crystal	space group	functional	result
MoLu₂O₆	C2/c, No. 15	the study of doping limits (r²SCAN, against HSE06's band edges)	n-type doping limit below the conduction-band bottom 0.00 eV; p-type doping limit above the valence-band top 1.33 eV
Ta₂Sr₂O₇	Cmcm, No. 63	the study of doping limits (r²SCAN, against HSE06's band edges)	n-type doping limit below the conduction-band bottom -0.16 eV; p-type doping limit above the valence-band top 1.61 eV
Al₇BeMgLi₃Sb₄Te₈	P1, No. 1	the study of doping limits (r²SCAN+rVV10, against HSE06's band edges)	n-type doping limit below the conduction-band bottom 0.94 eV; p-type doping limit above the valence-band top 0.64 eV; lower doping limit 0.64 eV
Pb5Zr2Ti3O15	Pmm2	the study of doping limits (r²SCAN, against HSE06's band edges)	n-type doping limit below the conduction-band bottom 1.07 eV; p-type doping limit above the valence-band top 0.80 eV
Sn₃O₄	P4₂/mbc, No. 135	the study of doping limits (r²SCAN+rVV10, against HSE06's band edges)	n-type doping limit below the conduction-band bottom 0.20 eV
AlKTe₂	I4/mcm, No. 140	the study of doping limits (r²SCAN, against HSE06's band edges)	n-type doping limit below the conduction-band bottom 0.65 eV
Ba₃SbBO₃	P6₃/mmc, No. 194	the study of doping limits (r²SCAN+rVV10, against HSE06's band edges)	n-type doping limit below the conduction-band bottom -0.29 eV
ilmenite NbLiO₃	-	the study of doping limits (r²SCAN, against HSE06's band edges)	n-type doping limit below the conduction-band bottom 0.84 eV; p-type doping limit above the valence-band top 2.41 eV
InScSe₃	Cmc2₁, No. 36	the study of doping limits (r²SCAN+rVV10, against HSE06's band edges)	n-type doping limit below the conduction-band bottom -0.29 eV; p-type doping limit above the valence-band top 0.25 eV
Cs4Ga4TeSe7	P1	the study of doping limits (r²SCAN, against HSE06's band edges)	n-type doping limit below the conduction-band bottom 0.48 eV
Cd2ZnSe3	Cmc21	the study of doping limits (r²SCAN, against HSE06's band edges)	n-type doping limit below the conduction-band bottom -0.71 eV; p-type doping limit above the valence-band top -0.34 eV
InRb₃Sb₂	Ibam, No. 72	the study of doping limits (r²SCAN, against HSE06's band edges)	n-type doping limit below the conduction-band bottom -0.24 eV